Computed values

Formula, Space group, System, Method, Result, observed
hexagonal lanthanum palladium nickel antimonide La2PdNiSb2, P-6m2, -, DFT-r2SCAN, atomic volume 24.8 A^3/atom, -
Li2InAlSe4, I-4, -, r²SCAN+D3(BJ), reciprocal of the direction-averaged inverse hole effective mass 0.667 m_e, -
VWSe2Te2, P3m1, -, r²SCAN+rVV10, mean density of states in a window of roughly ±0.2 eV centred on E_F 0.120 states/eV per atom; near-E_F spin polarization 9.45 %; largest local spin magnetic moment μ_spin 1.124 Bohr magnetons, -
tetragonal intermetallic MgIrZn, I4mm, -, rSCAN, mean density of states in a window of roughly ±0.2 eV centred on E_F 0.240 states/eV per atom; Fermi velocity averaged over the Fermi surface 8.003 10⁵ m/s, -
SiC, Imm2, at 4 GPa, B3LYP, computed bandgap 1.76 eV, "SiC (4H, P63mc) at ambient pressure: band gap = 3.26 eV (indirect)"
hexagonal intermetallic YNi3Cu2, P6/mmm, "biaxially strained by +1.5% in the (0001) plane, cell otherwise fixed", MACE-MPA-0 (machine-learned potential), lowest optical phonon frequency at Γ (imaginary shown as negative) 57.86 1/cm, -
triclinic AlNaP2Se3S3, P1, -, rVV10, lowest optical phonon frequency at Γ (imaginary shown as negative) 64.59 1/cm, -
rhombohedral vanadium gallium carbide V2GaC, R3m, -, DFT-r2SCAN, electron-phonon resistivity at 300 K 19.5 uOhm cm, -
trigonal Ga3ScN3As, P3m1, -, DFT-HSE06, atomic volume 14.6 A^3/atom, -
rhombohedral intermetallic Hf2Mn3Fe, R-3m, uniaxial [0001] strain of -1%, OFR2, mean density of states in a window of roughly ±0.2 eV centred on E_F 0.801 states/eV per atom; near-E_F spin polarization 31.11 %; largest local spin magnetic moment μ_spin 1.663 Bohr magnetons, -
TiFeCoGa, F-43m, on the lattice of TiFeCoAl, TPSS, mean density of states in a window of roughly ±0.2 eV centred on E_F 0.166 states/eV per atom; Fermi velocity averaged over the Fermi surface 2.102 10⁵ m/s; largest local spin magnetic moment μ_spin 0.000 Bohr magnetons, -
tetragonal niobium molybdenum nitride NbMoN, P4/nmm, (001)-plane biaxial strain: -2%, MACE-MPA-0 (machine-learned potential), strain-induced change in total energy 16.64 meV atom⁻¹; mean biaxial stress (tension positive) -11.23 GPa, -